DFT results

| compound | symmetry | theory | hyperbolic window width [eV] | mean ε2 over 800–2500 nm (interband only, no Drude term) |
|---|---|---|---|---|
| YMgPt₄Ga₂ | R3̄m, rhombohedral | DFT (r2SCAN) | 0.00 | 47 |